crystal; symmetry; case; functional; remark; result
SrCa5O6; C2/m; mobile holes (h⁺); HSE06 + SOC; -; "Seebeck coefficient S at T = 600 K and doping concentration 1e+18 cm⁻³ 755 μV/K; Seebeck coefficient S at T = 600 K and doping concentration 1e+19 cm⁻³ 557 μV/K; Seebeck coefficient S at T = 600 K and doping concentration 1e+20 cm⁻³ 361 μV/K; Seebeck coefficient S at T = 600 K and doping concentration 1e+21 cm⁻³ 183 μV/K"
Sr2GaGeN; P21/m; mobile holes (h⁺); r2SCAN + SOC; The undoped crystal's own electrons and holes change the coefficient by 10 μV/K or more up to 10¹⁸ per cm³ at 300 K, up to 10¹⁹ at 600 K and up to 10²⁰ at 900 K, and the second set's often at heavier doping and lower temperature too. Those values hang on the gap, and on giving electrons and holes the same relaxation time. r2SCAN usually makes a gap too narrow. HSE06 gives these bands a gap of 0.50 eV; "Seebeck coefficient S at T = 600 K and doping concentration 1e+18 cm⁻³ 142 μV/K; Seebeck coefficient S at T = 600 K and doping concentration 1e+19 cm⁻³ 219 μV/K; Seebeck coefficient S at T = 600 K and doping concentration 1e+20 cm⁻³ 152 μV/K; Seebeck coefficient S at T = 600 K and doping concentration 1e+21 cm⁻³ 33 μV/K"
Hf2Ni2GaSb; I-42d; mobile holes (h⁺); HSE06 + SOC; -; "Seebeck coefficient S at T = 600 K and doping concentration 1e+18 cm⁻³ 241 μV/K; Seebeck coefficient S at T = 600 K and doping concentration 1e+19 cm⁻³ 465 μV/K; Seebeck coefficient S at T = 600 K and doping concentration 1e+20 cm⁻³ 284 μV/K; Seebeck coefficient S at T = 600 K and doping concentration 1e+21 cm⁻³ 113 μV/K"
CaZnSi; P63/mmc; mobile holes (h⁺); r2SCAN + SOC; The undoped crystal's own electrons and holes change the coefficient by 10 μV/K or more up to 10²⁰ per cm³ at 300 K, up to 10²⁰ at 600 K and up to 10²⁰ at 900 K, and the second set's often at heavier doping and lower temperature too. Those values, of which some even have their sign reversed, hang on the overlap, and on giving electrons and holes the same relaxation time. r2SCAN can close a real gap. HSE06 gives these bands no gap; "Seebeck coefficient S at T = 600 K and doping concentration 1e+18 cm⁻³ -26 μV/K; Seebeck coefficient S at T = 600 K and doping concentration 1e+19 cm⁻³ -25 μV/K; Seebeck coefficient S at T = 600 K and doping concentration 1e+20 cm⁻³ -17 μV/K; Seebeck coefficient S at T = 600 K and doping concentration 1e+21 cm⁻³ 28 μV/K"
ordered InSe0.25S0.75; Pmn21; electron carriers; r2SCAN + SOC; The undoped crystal's own electrons and holes change the coefficient by 10 μV/K or more up to 10¹⁸ per cm³ at 900 K, and the second set's often at heavier doping and lower temperature too. Those values hang on the gap, and on giving electrons and holes the same relaxation time. r2SCAN usually makes a gap too narrow. HSE06 gives these bands a gap of 1.48 eV; "Seebeck coefficient S at T = 600 K and doping concentration 1e+18 cm⁻³ -500 μV/K; Seebeck coefficient S at T = 600 K and doping concentration 1e+19 cm⁻³ -304 μV/K; Seebeck coefficient S at T = 600 K and doping concentration 1e+20 cm⁻³ -130 μV/K"
Ba2YAuO6; Fm-3m; mobile holes (h⁺); r2SCAN + SOC; -; "Seebeck coefficient S at T = 600 K and doping concentration 1e+18 cm⁻³ 800 μV/K; Seebeck coefficient S at T = 600 K and doping concentration 1e+19 cm⁻³ 602 μV/K; Seebeck coefficient S at T = 600 K and doping concentration 1e+20 cm⁻³ 404 μV/K; Seebeck coefficient S at T = 600 K and doping concentration 1e+21 cm⁻³ 210 μV/K"
K2NiAs2; Cmcm; electrons; r2SCAN + SOC; The undoped crystal's own electrons and holes change the coefficient by 10 μV/K or more up to 10¹⁸ per cm³ at 300 K, up to 10¹⁹ at 600 K and up to 10²⁰ at 900 K, and the second set's often at heavier doping and lower temperature too. Those values hang on the gap, and on giving electrons and holes the same relaxation time. r2SCAN usually makes a gap too narrow. HSE06 gives these bands a gap of 1.41 eV; "Seebeck coefficient S at T = 600 K and doping concentration 1e+18 cm⁻³ -221 μV/K; Seebeck coefficient S at T = 600 K and doping concentration 1e+19 cm⁻³ -281 μV/K; Seebeck coefficient S at T = 600 K and doping concentration 1e+20 cm⁻³ -246 μV/K; Seebeck coefficient S at T = 600 K and doping concentration 1e+21 cm⁻³ -110 μV/K"
scheelite-type AgReO4; -; electron carriers; r2SCAN + SOC; -; "Seebeck coefficient S at T = 600 K and doping concentration 1e+18 cm⁻³ -668 μV/K; Seebeck coefficient S at T = 600 K and doping concentration 1e+19 cm⁻³ -470 μV/K; Seebeck coefficient S at T = 600 K and doping concentration 1e+20 cm⁻³ -275 μV/K; Seebeck coefficient S at T = 600 K and doping concentration 1e+21 cm⁻³ -102 μV/K"